r2SCAN gives a neutral Cd-on-Ca antisite in CaH2CdO2Cl2 (P3m1) (32-atom cell, from the pure elements) a defect formation energy of 4.22 eV.
mBEEF predicts that a neutral Mo vacancy (next to 6 C) in CrMoCN (P-3m1) (32-atom cell, from the pure elements) (remark: doubtful: it includes the strain energy of another functional's geometry) has a defect formation energy of 3.82 eV.
r²SCAN+D3(BJ)-ATM+SOC predicts that neutral antisite aluminum on the magnesium sublattice (AlMg) (14-fold site) in Mg$_4$La$_5$Al (P4/mmm, No. 123) (40 atoms per supercell, pure elements as reference) (remark: doubtful: it includes the strain energy of another functional's geometry) has a defect formation energy of -0.51 eV.
PET-OMat-S (machine-learned potential) predicts that a neutral cadmium monovacancy (VCd) in CdHg$_3$S$_2$Te$_2$ (R3m, No. 160) (32 atoms per supercell, pure elements as reference) has a defect formation energy of 1.75 eV.